First-principles data

Task: estimate the PBE+D3(BJ) result for substitutional As on the Se site (As_{Se}) (site 1 of 3) in ordered InSe0.75S0.25 [#156] (1 out of 12).
Answer: energy of substitution 1.58 eV

Q: What does PBEsol give for substitutional Sn on the Ga site (Sn_{Ga}) in a sheet of GaAlO3 (1 out of 7)?
A: The energy of substitution is 2.94 eV.

Q: What does LDA give for Si substituting for P in SrCuP [P63/mmc] (1 in 8) (remark: doubtful: it includes the strain energy of another functional's geometry)?
A: The energy of substitution is 1.51 eV.

Q: What does r²SCAN give for Ge substituting for Al (site 1 of 4) in Al7PAs6 [Cm] (1 in 14) (remark: doubtful: it includes the strain energy of another functional's geometry)?
A: The energy of substitution is 2.10 eV.

Q: What does r2SCAN+D3(BJ) give for substitutional Bi on the Te site (Bi_{Te}) in PtSTe [#164] (1 out of 8)?
A: The energy of substitution is 0.18 eV.

Task: estimate the LDA result for Zn substituting for Ge in B20 CoGe [P213] (1 in 16) (remark: doubtful: it includes the strain energy of another functional's geometry).
Answer: energy of substitution 0.26 eV

Q: What does MACE-MPA-0 (machine-learned potential) give for Sb substituting for Ge in Ge3Si3N8 [P-6] (1 in 6)?
A: The energy of substitution is 2.93 eV.

Q: What does PET-OMat-S (machine-learned potential) give for Ga substituting for Cd in SrCd2PAs [P4mm] (1 in 12)?
A: The energy of substitution is 0.06 eV.

Q: What does PBE give for substitutional Zn (Zn_{Al}) in aluminum (Al) [#139] (1 out of 36)?
A: The energy of substitution is 0.13 eV.

Task: estimate the PBEsol result for substitutional F on the O site (F_{O}) (site 4 of 6) in La3YO6 [#156] (1 out of 18).
Answer: energy of substitution 0.95 eV

Q: What does PBE give for substitutional Rb on the Ba site (Rb_{Ba}) in BaAl4 [#139] (1 out of 5) (remark: doubtful: it includes the strain energy of another functional's geometry)?
A: The energy of substitution is 1.70 eV.

Q: What does LAK give for P substituting for C in Nb2SC MAX phase [P63/mmc] (1 in 8) (remark: doubtful: it includes the strain energy of another functional's geometry)?
A: The energy of substitution is 0.38 eV.

Task: estimate the PBE result for substitutional Cd on the Al site (Cd_{Al}) in LaYAl2O6 [#155] (1 out of 8) (remark: doubtful: it includes the strain energy of another functional's geometry).
Answer: energy of substitution 8.02 eV

Q: What does rSCAN give for substitutional Sn on the As site (Sn_{As}) in SrPd2As2 [#139] (1 out of 10) (remark: doubtful: it includes the strain energy of another functional's geometry)?
A: The energy of substitution is 0.28 eV.

Task: estimate the r²SCAN result for La substituting for Zr in Mg2ZrO4 [Imma] (1 in 4) (remark: doubtful: it includes the strain energy of another functional's geometry).
Answer: energy of substitution 4.44 eV

Q: What does LDA give for substitutional P on the Si site (P_{Si}) (site 1 of 15) in ordered Ge0.0625Si0.9375 [#156] (1 out of 45) (remark: doubtful: it includes the strain energy of another functional's geometry)?
A: The energy of substitution is 0.20 eV.